compound, space group, functional, remark, top optical phonon [cm-1], measured
GaSe, P-6m2, PBE+D3(BJ), without LO-TO splitting, 310, "highest zone-centre phonon = 307.8 cm⁻¹ (ε, single crystal, 298 K, A1', highest Raman-active mode, Raman scattering)"